Simulation summary

We ran r²SCAN on a Zn atom (with a share of the trapped electrons; neighbours O at 2.08, 2.08, 2.08 and 2.30 Å; nearest metal Zn at 2.53 Å; 1.79 Å from the defect) at an O vacancy holding one H (charge -1; as H on metal; the missing O was bonded to 3 In and 1 Zn; nearest metals Zn at 1.5 Å, Zn at 1.7 Å, Zn at 1.8 Å, Zn at 2.4 Å and Zn at 3.2 Å) in amorphous InGaZnO4 (remark: such values missed their lab check; a learned potential made the glass; metals trap two of the electrons, and in HSE06 such forms are almost never as stable as charge +1; includes a lasting rearrangement of the glass) and found that its ⁶⁷Zn quadrupole coupling C_Q (eQV_zz/h) is 13.7 MHz and its ηQ is 0.32.